Simulation summary

We ran LAK with a full core hole on r2SCAN geometries on an O atom (neighbours Ga at 1.83 Å (which has 4 O), Zn at 1.94 Å (4 O), In at 2.10 Å (5 O); 3.05 Å from the defect) at an O vacancy (charge +2; the missing O was bonded to 1 In, 2 Ga and 1 Zn; nearest metals Ga at 2.1 Å, Ga at 2.2 Å, In at 2.7 Å, Ga at 3.0 Å and Zn at 3.1 Å) in non-crystalline In–Ga–Zn oxide with [In]:[Ga]:[Zn] = 2:1:1 (1 eV broadening, energies calibrated against the measured ZnO peak) (remark: not checked against measurements; a learned potential made the glass; includes a lasting rearrangement of the glass) and found that its X-ray absorption cross-section σ at O K-edge peak 1 of 4 is 0.95 Mb, its peak absorption cross section at the oxygen K edge (2nd peak out of 4) is 0.77 Mb, its O K-edge absorption cross section at the 3rd of 4 peaks is 0.83 Mb and its absolute height of the 4th of 4 oxygen K-edge XAS peaks is 0.38 Mb.
We ran LAK with a full core hole on r2SCAN geometries on an O atom (neighbours In at 2.01 Å (which has 5 O), In at 2.08 Å (6 O), In at 2.16 Å (5 O); 2.69 Å from the defect) at an O vacancy (charge +2; the missing O was bonded to 2 In and 2 Zn; nearest metals Zn at 2.2 Å, In at 2.4 Å, In at 2.5 Å, Zn at 2.7 Å and Ga at 3.4 Å) in non-crystalline In–Ga–Zn oxide with [In]:[Ga]:[Zn] = 3:1:1 (1 eV broadening, energies calibrated against the measured ZnO peak) (remark: not checked against measurements; a learned potential made the glass) and found that its X-ray absorption cross-section σ at O K-edge peak 1 of 4 is 0.76 Mb, its peak absorption cross section at the oxygen K edge (2nd peak out of 4) is 0.80 Mb, its O K-edge absorption cross section at the 3rd of 4 peaks is 0.56 Mb and its absolute height of the 4th of 4 oxygen K-edge XAS peaks is 0.37 Mb.
When an O atom (neighbours Ga at 1.97 Å (which has 5 O), Zn at 2.12 Å (5 O), In at 2.19 Å (5 O), In at 2.23 Å (6 O)) in amorphous In-Ga-Zn oxide (In:Ga:Zn = 4:1:1) (defect-free, quenched sample 4, 1 eV broadening, energy scale calibrated to ZnO's measured peak) is calculated with r2SCAN with half a core hole (remark: not checked against measurements; a learned potential made the glass), the X-ray absorption cross-section σ at O K-edge peak 1 of 4 is 0.69 Mb, the peak absorption cross section at the oxygen K edge (2nd peak out of 4) is 0.97 Mb, the O K-edge absorption cross section at the 3rd of 4 peaks is 1.03 Mb and the absolute height of the 4th of 4 oxygen K-edge XAS peaks is 0.50 Mb.
When an O atom (neighbours Ga at 1.81 Å (which has 4 O), Ga at 1.88 Å (5 O), Zn at 1.93 Å (5 O)) in non-crystalline In–Ga–Zn oxide with [In]:[Ga]:[Zn] = 2:1:2 (undefected host, quenched structure no. 3, broadening width 1 eV, energies corrected to reproduce the experimental peak in ZnO) is calculated with r2SCAN with half a core hole (remark: not checked against measurements; a learned potential made the glass), the X-ray absorption cross-section σ at O K-edge peak 1 of 3 is 1.10 Mb, the peak absorption cross section at the oxygen K edge (2nd peak out of 3) is 1.02 Mb and the O K-edge absorption cross section at the 3rd of 3 peaks is 0.92 Mb.
We ran r2SCAN with a full core hole on an O atom (neighbours Ga at 1.89 Å (which has 4 O), Ga at 1.90 Å (4 O), In at 2.28 Å (6 O)) in amorphous InGaZnO4 (undefected host, quenched structure no. 5, broadening width 1 eV, energies corrected to reproduce the experimental peak in ZnO) (remark: not checked against measurements; a learned potential made the glass) and found that its X-ray absorption cross-section σ at O K-edge peak 1 of 3 is 1.19 Mb, its peak absorption cross section at the oxygen K edge (2nd peak out of 3) is 1.08 Mb and its O K-edge absorption cross section at the 3rd of 3 peaks is 0.35 Mb.
We ran r2SCAN with half a core hole on an O atom (neighbours Zn at 1.96 Å (which has 4 O), Zn at 1.97 Å (4 O), Zn at 2.01 Å (4 O), In at 2.22 Å (6 O)) in non-crystalline In–Ga–Zn oxide with [In]:[Ga]:[Zn] = 1:1:4 (undefected host, quenched structure no. 1, broadening width 1 eV, energies corrected to reproduce the experimental peak in ZnO) (remark: not checked against measurements; a learned potential made the glass) and found that its X-ray absorption cross-section σ at O K-edge peak 1 of 3 is 0.99 Mb, its peak absorption cross section at the oxygen K edge (2nd peak out of 3) is 1.02 Mb and its O K-edge absorption cross section at the 3rd of 3 peaks is 0.51 Mb.
When an O atom (neighbours In at 2.06 Å (which has 4 O), In at 2.21 Å (4 O), In at 2.24 Å (5 O); 2.84 Å from the defect) at an O vacancy (charge 0; the missing O was bonded to 3 In; nearest metals In at 1.7 Å, In at 2.0 Å, In at 2.6 Å, In at 3.8 Å and In at 3.8 Å) in amorphous In2O3 (1 eV broadening, energy scale calibrated to ZnO's measured peak) is calculated with r2SCAN with a full core hole (remark: not checked against measurements; a learned potential made the glass; it may ionize in a larger cell), the X-ray absorption cross-section σ at O K-edge peak 1 of 6 is 0.66 Mb, the peak absorption cross section at the oxygen K edge (2nd peak out of 6) is 0.81 Mb, the O K-edge absorption cross section at the 3rd of 6 peaks is 0.71 Mb, the absolute height of the 4th of 6 oxygen K-edge XAS peaks is 0.50 Mb, the absolute height of the 5th of 6 oxygen K-edge XAS peaks is 0.45 Mb and the absolute height of the 6th of 6 oxygen K-edge XAS peaks is 0.37 Mb.
We ran LAK with a full core hole on r2SCAN geometries on an O atom (neighbours Ga at 1.88 Å (which has 4 O), Ga at 1.93 Å (5 O), Ga at 1.98 Å (5 O)) in In-Ga-O in the amorphous phase (In:Ga at. ratio 1:1) (undefected host, quenched structure no. 2, broadening width 1 eV, energies corrected to reproduce the experimental peak in ZnO) (remark: not checked against measurements; a learned potential made the glass) and found that its X-ray absorption cross-section σ at O K-edge peak 1 of 3 is 1.19 Mb, its peak absorption cross section at the oxygen K edge (2nd peak out of 3) is 1.00 Mb and its O K-edge absorption cross section at the 3rd of 3 peaks is 0.46 Mb.
When an O atom (of a hydroxyl; neighbours Ga at 1.97 Å (which has 5 O), Zn at 2.10 Å (4 O), Zn at 2.21 Å (4 O); H at 0.971 Å; 0.97 Å from the defect) at interstitial H (charge +1; as a hydroxyl; nearest metals Ga at 2.3 Å, Zn at 2.4 Å, Zn at 2.5 Å, Zn at 2.6 Å and In at 3.1 Å) in non-crystalline In–Ga–Zn oxide with [In]:[Ga]:[Zn] = 1:1:2 (1 eV broadening, energies calibrated against the measured ZnO peak) is calculated with LAK with a full core hole on r2SCAN geometries (remark: not checked against measurements; a learned potential made the glass), the X-ray absorption cross-section σ at O K-edge peak 1 of 3 is 1.46 Mb, the peak absorption cross section at the oxygen K edge (2nd peak out of 3) is 0.79 Mb and the O K-edge absorption cross section at the 3rd of 3 peaks is 0.71 Mb.
When an O atom (neighbours Zn at 1.98 Å (which has 4 O), Zn at 1.98 Å (4 O), Zn at 2.00 Å (4 O), In at 2.16 Å (6 O)) in non-crystalline In–Ga–Zn oxide with [In]:[Ga]:[Zn] = 5:1:3 (undefected host, quenched structure no. 1, broadening width 1 eV, energies corrected to reproduce the experimental peak in ZnO) is calculated with r2SCAN with a full core hole (remark: not checked against measurements; a learned potential made the glass), the X-ray absorption cross-section σ at O K-edge peak 1 of 2 is 0.79 Mb and the peak absorption cross section at the oxygen K edge (2nd peak out of 2) is 1.02 Mb.
When an O atom (neighbours In at 2.13 Å (which has 5 O), In at 2.16 Å (5 O), In at 2.28 Å (6 O), In at 2.42 Å (5 O); 2.72 Å from the defect) at an O vacancy (charge 0; the missing O was bonded to 4 In; nearest metals In at 1.9 Å, In at 2.1 Å, In at 2.3 Å, In at 2.3 Å and In at 3.4 Å) in non-crystalline In–Ga–Zn oxide with [In]:[Ga]:[Zn] = 10:1:1 (1 eV broadening, energies calibrated against the measured ZnO peak) is calculated with LAK with a full core hole on r2SCAN geometries (remark: not checked against measurements; a learned potential made the glass), the X-ray absorption cross-section σ at O K-edge peak 1 of 3 is 0.81 Mb, the peak absorption cross section at the oxygen K edge (2nd peak out of 3) is 0.78 Mb and the O K-edge absorption cross section at the 3rd of 3 peaks is 0.34 Mb.
We ran r2SCAN with half a core hole on an O atom (neighbours Ga at 1.86 Å (which has 4 O), Ga at 1.98 Å (4 O), Zn at 2.06 Å (4 O), Zn at 2.08 Å (4 O); 3.01 Å from the defect) at an O vacancy (charge 0; the missing O was bonded to 2 Ga and 1 Zn; nearest metals Ga at 1.3 Å, Ga at 1.7 Å, Zn at 2.3 Å, Ga at 3.1 Å and Zn at 3.1 Å) in non-crystalline In–Ga–Zn oxide with [In]:[Ga]:[Zn] = 1:3:6 (1 eV broadening, energies calibrated against the measured ZnO peak) (remark: not checked against measurements; a learned potential made the glass) and found that its X-ray absorption cross-section σ at O K-edge peak 1 of 3 is 1.17 Mb, its peak absorption cross section at the oxygen K edge (2nd peak out of 3) is 1.22 Mb and its O K-edge absorption cross section at the 3rd of 3 peaks is 1.32 Mb.
When an O atom (neighbours Ga at 1.83 Å (which has 4 O), Ga at 1.87 Å (5 O), Ga at 1.96 Å (5 O)) in amorphous In-Ga-Zn oxide (In:Ga:Zn = 1:3:2) (defect-free, quenched sample 1, 1 eV broadening, energy scale calibrated to ZnO's measured peak) is calculated with r2SCAN with a full core hole (remark: not checked against measurements; a learned potential made the glass), the X-ray absorption cross-section σ at O K-edge peak 1 of 2 is 1.20 Mb and the peak absorption cross section at the oxygen K edge (2nd peak out of 2) is 0.89 Mb.
When an O atom (neighbours Zn at 1.94 Å (which has 4 O), Zn at 2.06 Å (4 O), Zn at 2.16 Å (5 O), Zn at 2.19 Å (5 O), In at 2.36 Å (6 O)) in amorphous In-Zn oxide (In:Zn = 1:1) (defect-free, quenched sample 3, 1 eV broadening, energy scale calibrated to ZnO's measured peak) is calculated with r2SCAN with a full core hole (remark: not checked against measurements; a learned potential made the glass), the X-ray absorption cross-section σ at O K-edge peak 1 of 4 is 1.10 Mb, the peak absorption cross section at the oxygen K edge (2nd peak out of 4) is 0.73 Mb, the O K-edge absorption cross section at the 3rd of 4 peaks is 0.39 Mb and the absolute height of the 4th of 4 oxygen K-edge XAS peaks is 0.36 Mb.
We ran r2SCAN with a full core hole on an O atom (neighbours Ga at 1.86 Å (which has 4 O), In at 2.16 Å (6 O), In at 2.17 Å (6 O)) in non-crystalline In–Ga–Zn oxide with [In]:[Ga]:[Zn] = 1:2:1 (undefected host, quenched structure no. 3, broadening width 1 eV, energies corrected to reproduce the experimental peak in ZnO) (remark: not checked against measurements; a learned potential made the glass) and found that its X-ray absorption cross-section σ at O K-edge peak 1 of 4 is 0.96 Mb, its peak absorption cross section at the oxygen K edge (2nd peak out of 4) is 0.98 Mb, its O K-edge absorption cross section at the 3rd of 4 peaks is 0.95 Mb and its absolute height of the 4th of 4 oxygen K-edge XAS peaks is 0.35 Mb.
When an O atom (neighbours Ga at 1.83 Å (which has 4 O), Ga at 1.91 Å (5 O), Ga at 1.93 Å (6 O)) in amorphous Ga2O3 (undefected host, quenched structure no. 2, broadening width 1 eV, energies corrected to reproduce the experimental peak in ZnO) is calculated with r2SCAN with a full core hole (remark: not checked against measurements; a learned potential made the glass), the X-ray absorption cross-section σ at O K-edge peak 1 of 3 is 1.33 Mb, the peak absorption cross section at the oxygen K edge (2nd peak out of 3) is 0.78 Mb and the O K-edge absorption cross section at the 3rd of 3 peaks is 0.63 Mb.
When an O atom (neighbours Ga at 1.87 Å (which has 4 O), Zn at 1.98 Å (4 O), Zn at 1.99 Å (4 O), In at 2.54 Å (4 O); 3.35 Å from the defect) at an O vacancy (charge 0; the missing O was bonded to 2 In and 1 Ga; nearest metals Ga at 1.5 Å, In at 1.8 Å, In at 2.5 Å, Ga at 3.4 Å and Zn at 3.5 Å) in non-crystalline In–Ga–Zn oxide with [In]:[Ga]:[Zn] = 3:1:2 (1 eV broadening, energies calibrated against the measured ZnO peak) is calculated with LAK with a full core hole on r2SCAN geometries (remark: not checked against measurements; a learned potential made the glass), the X-ray absorption cross-section σ at O K-edge peak 1 of 3 is 1.09 Mb, the peak absorption cross section at the oxygen K edge (2nd peak out of 3) is 1.10 Mb and the O K-edge absorption cross section at the 3rd of 3 peaks is 0.36 Mb.
We ran r2SCAN with half a core hole on an O atom (neighbours In at 2.12 Å (which has 5 O), In at 2.15 Å (5 O), In at 2.20 Å (5 O), In at 2.27 Å (6 O)) in In-Ga-O in the amorphous phase (In:Ga at. ratio 3:1) (undefected host, quenched structure no. 4, broadening width 1 eV, energies corrected to reproduce the experimental peak in ZnO) (remark: not checked against measurements; a learned potential made the glass) and found that its X-ray absorption cross-section σ at O K-edge peak 1 of 3 is 1.13 Mb, its peak absorption cross section at the oxygen K edge (2nd peak out of 3) is 0.91 Mb and its O K-edge absorption cross section at the 3rd of 3 peaks is 0.98 Mb.
When an O atom (neighbours Zn at 1.99 Å (which has 4 O), In at 2.12 Å (5 O), In at 2.16 Å (5 O)) in non-crystalline In–Ga–Zn oxide with [In]:[Ga]:[Zn] = 5:1:6 (undefected host, quenched structure no. 2, broadening width 1 eV, energies corrected to reproduce the experimental peak in ZnO) is calculated with LAK with a full core hole on r2SCAN geometries (remark: not checked against measurements; a learned potential made the glass), the X-ray absorption cross-section σ at O K-edge peak 1 of 3 is 0.99 Mb, the peak absorption cross section at the oxygen K edge (2nd peak out of 3) is 0.65 Mb and the O K-edge absorption cross section at the 3rd of 3 peaks is 0.45 Mb.